First-principles data

| Compound | Symmetry | System | Method | Remark | Result |
|---|---|---|---|---|---|
| aqueous cleavage of the Si-N bond of SiCl(OH)2-NHSiH3 (a cluster model of nitride with leftover Cl) by HF with H3PO4 | - | 3 additional explicit water molecules, 1 M preassociated etchant, associative pathway | B3LYP-D4/C-PCM | this method missed its lab check; ωB97M-V's Si-N barriers are far below those from measured etch rates | free energy difference at 25 °C between the two points that fix the ωB97M-V barrier (upper minus lower) 47.0 kJ mol⁻¹ |
| ferroelectric o-phase (Pca21) Hf0.5Zr0.5O2 (001) layer between two grounded Mo (110) contacts | - | 8 cation planes thick, ordered alloy, bcc Mo strained to fit the film, abrupt single-domain model, polarization counted from cubic fluorite, with Sr in place of all the outermost cations and 1 O removed for each outermost cation at its top interface, polarized away from the top interface | r2SCAN+rVV10 | not checked against measurements | out-of-plane electric field E_film (negative if opposed to the polarization P) -4.0 MV/cm |
| reaction Si(CH3)3(OCH(CH2N(CH3)2)(CH3))* → Si(CH3)2(OCH(CH2N(CH3)2)(CH3))* + CH3* on Cu(111) | - | - | RPBE//rev-vdW-DF2 | not checked against measurements | ΔE of reaction with adsorbates at infinite separation 1.19 eV |
| bcc Mo Σ19 (116)[1-10] symmetric tilt grain boundary containing Fe | - | 1 solute atom per 0.61 nm² | RPBE | only its sign in r2SCAN was checked against measurements | solute-induced change in the work of separation per solute atom in the Rice-Wang model, solute staying where cleavage leaves it (negative = embrittling) 0.25 eV |
| α-cristobalite SiO2(101) with 4.9 single silanols per nm² | - | N atom (in C2H9N2Si; bonded to 2 H and Si; accepting an H bond from O, donating an H bond to O) of the adsorbed product of the step O-SiH(NMe2)2* + NH3 → O-SiH(NH2)(NMe2)* + HNMe2 (earlier: SiH(NMe2)3 binds at O-H and loses NMe2 as HNMe2), coverage 0.61 per nm² | r2SCAN ΔSCF on r2SCAN+rVV10 geometries | its lab check passed, but had no case like this; the product may have lower forms | BE(N 1s) relative to E_vac of the surface prior to adsorption (single-line experimental calibration) 404.81 eV |
| clean InAs(001)-β2(2×4) | - | reaction GaCl3(g) → GaCl2* + Cl* (dissociative adsorption) at the two atoms of one dimer (bare As and bare As), the dimer is a top one, 2.96 nm² cell | rev-vdW-DF2//r2SCAN+rVV10 | r2SCAN+rVV10 missed its lab check on barriers; a lower path may exist | activation barrier from the adsorbed state 1.70 eV; relative energy of the transition state (zero = separated reactants) 0.21 eV; Ea,rev 0.00 eV |
| a shorted capacitor of wurtzite Al0.67Sc0.33N (0001) on Pt(111) and under Hf-ended HfN(111) | - | 8 cation planes thick, ordered alloy with zigzag chains of the rarer cation, fcc Pt and rock-salt HfN strained to fit the film, abrupt single-domain model, polarized toward the top interface | TASK on r2SCAN+rVV10 geometries | the same calculation in HSE06 missed its lab check | conduction-band offset from the electrode Fermi level (P away from the interface) 2.12 eV; electron barrier height for polarization directed toward the interface 0.62 eV; hole SBH at the interface on the tail side of the polarization vector 1.50 eV; hole Schottky barrier height with polarization pointing toward the interface 3.00 eV |
| the reaction CH3CH(CH2)CH3* → CH3C(CH2)CH3* + H* on Al-terminated Al3Ta(110) precovered with 17.2 Al per nm² | - | 1.4 nm² cell | RPBE//rev-vdW-DF2 | - | transition-state energy relative to the separately adsorbed products 0.43 eV |
| Σ17 (530)[001] symmetric tilt boundary in bcc tungsten containing silicon impurities | - | interstitial impurity, 1.14 impurity atoms per nm² | r²SCAN | - | closest Si-W approach 2.35 Å; Q_Bader of solute Si -0.54 e; segregation-induced normal expansion of the grain boundary, relative to the undecorated boundary 0.15 Å |
| amorphous ternary oxide containing gallium and zinc in a mole ratio of 5 to 1 | - | O atom (bonded to 3 Ga; 3.12 Å from the defect) at interstitial H (charge +1; as a hydroxyl; nearest metals Ga at 2.3 Å, Ga at 2.4 Å, Ga at 2.7 Å, Ga at 2.9 Å and Ga at 3.0 Å) | LAK on r2SCAN geometries | such values missed their lab check; a learned potential made the glass | ¹⁷O quadrupole coupling constant (C_Q) 4.54 MHz |
| amorphous In-Ga oxide (In:Ga = 2:1) | - | O atom (bonded to 3 In and 1 Ga; 2.75 Å from the defect) at an O vacancy holding one H (charge -1; as H on metal; the missing O was bonded to 1 In and 2 Ga; nearest metals In at 1.5 Å, Ga at 2.1 Å, Ga at 2.1 Å, In at 3.2 Å and Ga at 3.4 Å) | HSE06 on r2SCAN geometries | such values missed their lab check; a learned potential made the glass; the structure isn't a minimum in HSE06; it may ionize in a larger cell; metals trap two of the electrons, and in HSE06 such forms are almost never as stable as charge +1 | ¹⁷O quadrupole coupling constant (C_Q) 5.16 MHz |
| a-In–Ga–Zn–O with cation ratio In:Ga:Zn = 2:3:1 | - | O atom (bonded to 1 In and 2 Ga; to 2 In and 1 Ga without the defect; 2.47 Å from the defect) at interstitial H (charge -1; as H on metal; nearest metals In at 1.8 Å, In at 2.1 Å, Ga at 2.7 Å, Ga at 2.8 Å and In at 3.2 Å) | r²SCAN | not checked against measurements; a learned potential made the glass; the structure isn't a minimum in HSE06; usually not the lowest form at this charge; includes a lasting rearrangement of the glass; without the cell's charged background, about 0.2 eV higher per unit of positive charge; with the core hole its sign may differ | ΔEB(O 1s, initial state) with respect to the pristine-film O average 0.23 eV; defect-induced initial-state shift in the O 1s binding energy of the same atom -0.12 eV |
| Mo3Al | Pm-3n | Cr migration by the vacancy mechanism, on Mo's site, paired with a vacancy of Mo | optB86b-vdW on r2SCAN geometries | - | Cr magnetic moment in the lowest-energy configuration 0 μB |
| C substituting for O near the a-SiO2/a-InGaZnO4 interface | - | distance from interface 2 into the amorphous InGaZnO4: 2.5 Å | HSE06 | one site in one model; one charge is only metastable; includes a wider rearrangement of the stack; an unsure charge correction; its depth differs with its charge; this method missed its lab check | (+4/+3) charge transition level above the VBM of amorphous InGaZnO4 3.65 eV |
| bare Al(111) | - | ordered monolayer of the sulfonic acid C10H5F17O3S (R-SO3H → RSO3* + ½ H2, R = 1H,1H,2H,2H-perfluorodecyl), 2.9 molecules per nm², 1 per cell | rev-vdW-DF2 | this kind of calculation missed its lab check; such changes were mostly too negative; a thicker slab binds a little more weakly | WF shift vs. uncoated substrate 0.08 eV |
| gaseous Sr(C14H23)2(thf) (C14H23 has SMILES CC(C)c1cc(C(C)C)c(C(C)C)[cH-]1) | - | from the crystal structure (C2/c, Z = 2, primitive cell) | rev-vdW-DF2 | - | lowest harmonic vibrational frequency 19 cm⁻¹ |
| Si4O5N2/Si(001) | - | N atom (bonded to 3 Si at 1.70 to 1.77 Å; 2.5 Å from the defect's centre; 0.4 Å into the amorphous Si4O5N2 from the interface) at an O vacancy with added NH (charge 0; 0.2 Å into the amorphous Si4O5N2 from the interface) in a stack | PBEsol ΔSCF on HSE06 geometries | atoms' shifts narrowly missed their lab check; one small model of the interface | ΔEB(N 1s) referenced to the average line position inside the a-Si4O5N2 layer without the defect -0.62 eV; initial-state component of the N 1s binding-energy shift, referenced to the average peak position inside the pristine a-Si4O5N2 -0.01 eV; N 1s CLS, screening part (ref. mean line inside defect-free a-Si4O5N2) -0.61 eV |
| gaseous BEt2Cl | - | name: chlorodiethylborane | binary-encounter-Bethe (BEB) theory on G0W0 levels//ωB97X-D3(BJ) | not checked against measurements | electron energy at the ionization cross section maximum 71 eV |
| B-Nb2O5 | - | niobium-site gadolinium (GdNb) | DD-RSH-CAM | a charge may not be stable | classical CC-diagram barrier to nonradiative electron trapping by a defect of charge -1 0.17 eV |
| polar orthorhombic (Pca21) ZrO2 with Si on 3.12% of the cation sites and Ce on 3.12% of the cation sites | - | stress-free, one quasi-random Zr30SiCeO64 cell | PBEsol | not checked against measurements | mean optical dielectric constant 5.55 |
| cluster of 4 Re atoms on graphene | - | lowest-energy structure found, unreacted with the surface | PBEsol | the same calculation in r2SCAN+rVV10 missed its lab check | per-atom dissociation energy of the supported cluster into isolated adatoms 3.80 eV; E_detach (one atom to an isolated adatom) 5.42 eV |
| gaseous BH2Ph | - | name: phenylborane | binary-encounter-Bethe (BEB) theory on G0W0 levels//ωB97X-D3(BJ) | not checked against measurements | electron energy at the ionization cross section maximum 71 eV |
| interstitial O near the interface of SiO2 on the polar faces of GaN | - | 0.2 Å into the GaN from interface 1, the Ga face, (0001), of GaN against SiO2, bonded to 4 Ga at charge +2, bonded to 3 Ga at charge -2 | HISS | one site in one model; not converged with the cell's size; its depth differs with its charge; the same calculation in HSE06 missed its lab check | effective correlation energy U_eff at charge state -1 0.46 eV |
| aminated monoclinic HfO2(001), with 3.8 bridging NH2 and 3.8 bridging OH per nm² | - | F atom (bonded to C; one of 6 alike) of intact adsorbed hexafluoroacetylacetone (enol), coverage 0.95 per nm² | HSE06 ΔSCF on r2SCAN+rVV10 geometries | not checked against measurements; the surface is metastable, as it has a lower form; at best metastable, as a reacted form is lower; a bond of the surface opens | F 1s chemical shift relative to F bonded to C in gas-phase Hhfac, mean over 6 alike atoms -1.88 eV |